| Formula | Space group | System | Method | Calculated energy gap [eV] | observed |
|---|---|---|---|---|---|
| Zn2SO | P-4m2, #115 | - | HSE06@PBE | 1.8 | ZnO0.5S0.5 (alloy): band gap = 2.6 eV (film) |
| ZnGeN2 | R-3m, #166 | - | PBE+D3(BJ) | 0.7 | ZnGeN2 (Pna21): band gap = 3.4 eV (photoluminescence) |
| CaMg3O4 | Pm-3m | - | mBJ | 5.6 | - |
| RbLiO | P4/nmm | - | DFT (LDA) | 2.2 | - |
| InScN2 | R3m, #160 | - | DFT-PBEsol | 1.3 | - |
| rock-salt ScP | - | P = 4 GPa | DFT-PBE | 0.0 | ScP (Fm-3m) at ambient pressure: band gap = 1.1 eV (p to d gap) |
| LiAlSi | F-43m | at 7.5 GPa | DFT-HSE06 | 0.5 | - |
| zinc-blende InP | F-43m | -0.75% biaxial strain in the (111) plane | DFT-PBEsol | 0.6 | unstrained InP (zinc blende, F-43m): band gap = 1.34 eV (300 K) |
| YSi2 | P6/mmm | on the lattice of YGa2 | DFT (LDA) | 0.0 | unstrained YSi2 (phase not stated): band gap = 0 eV (metallic, no gap) |
| MoVN | I41md, #109 | - | DFT-PBEsol | 0.0 | - |
| B1 PbSe | - | - | DFT-HSE06 | 0.8 | band gap = 0.27 eV (cubic, 300 K) |
| ScGaN2 | P-4m2 | on the lattice of ScAlN2 | DFT-PBE | 2.0 | - |